Simulation summary

Mobile holes (h⁺) in CaAg2SnS4 in I-42m was studied in HSE06 with spin–orbit coupling, where its Seebeck coefficient S at T = 900 K and doping concentration 1e+18 cm⁻³ equals 794 μV/K, its Seebeck coefficient S at T = 900 K and doping concentration 1e+19 cm⁻³ equals 596 μV/K, its Seebeck coefficient S at T = 900 K and doping concentration 1e+20 cm⁻³ equals 399 μV/K and its Seebeck coefficient S at T = 900 K and doping concentration 1e+21 cm⁻³ equals 210 μV/K.